| formula | case | functional | result |
|---|---|---|---|
| gaseous Cu(nacnac)(OH2) | name: aqua(N,N'-dimethyl-2,4-pentanediiminato)copper | ωB97X-D3(BJ) | shortest central atom–ligand distance d(Cu–N) 1.923 Å; largest Cu–N separation between centre and ligand 1.930 Å; copper–oxygen distance 2.153 Å; N–Cu–N valence angle 108 deg; smallest ∠(N–Cu–O) 124 deg; max. bond angle N-Cu-O 128 deg |
| gaseous Cu(nacnac)(N2)⁺ | doublet, cation of: (N,N'-dimethyl-2,4-pentanediiminato)(dinitrogen)copper | ωB97X-D3(BJ) | shortest central atom–ligand distance d(Cu–N) 1.924 Å; largest Cu–N separation between centre and ligand 1.983 Å; min ∠N-Cu-N 100 deg; widest angle at copper between two Cu–N bonds 130 deg |